DFT results

| Formula | Space group | System | Method | Result |
|---|---|---|---|---|
| MnTeO3 | Pnma | - | r²SCAN+U | mean on-site force constant Φ_ii of Mn 106 N/m; mean on-site force constant Φ_ii of Te 448 N/m; mean on-site force constant Φ_ii of O 176 N/m |
| ThCr2Si2-type Rh₂BaAs₂ | No. 139 | - | DFT (r2SCAN) | per-axis rms displacement of Ba atoms from equilibrium at 0 K 0.041 Å; per-axis rms displacement of Rh atoms from equilibrium at 0 K 0.037 Å; per-axis rms displacement of As atoms from equilibrium at 0 K 0.040 Å |
| calcium metaniobate (CaNb₂O₆) | No. 12 | electrons in the conduction band | HSE06 + spin-orbit coupling | highest power factor normalised by the relaxation time at 300 K 7.7 ×10¹⁰ W/(m K² s); highest power factor normalised by the relaxation time at 600 K 27 ×10¹⁰ W/(m K² s); highest power factor normalised by the relaxation time at 900 K 40 ×10¹⁰ W/(m K² s) |
| GaMg₂AgTe₄ | No. 121 | - | r²SCAN+rVV10 and r²SCAN | maximum longitudinal piezoelectric coefficient e_33* 0.10 C/m2; maximum longitudinal piezoelectric strain constant 2.6 pC/N; max. shear d coefficient 5.4 pC/N; hydrostatic piezoelectric strain coefficient (magnitude) 0.0 pC/N; largest longitudinal open-circuit electric field per unit uniaxial stress 32.8 mV m/N; highest electromechanical coupling constant K² (thickness mode) 0.2 % |